First-principles data

RPBE at r2SCAN's lattice predicts that F_N–Fe_Ga in GaN (charge +1, Cs symmetry) has a mean distance from F to 3 Ga neighbours (for the defect's F) of 2.102 Å.